| Crystal | System | Functional | Q_Bader(P), q = +5 [e] | Q_Bader(P), q = +3 [e] | Q_Bader(P), q = +1 [e] | Q_Bader(P), q = -1 [e] |
|---|---|---|---|---|---|---|
| beta-gallia | interstitial phosphorus atom | r²SCAN | 3.89 | 2.51 | 1.32 | 0.21 |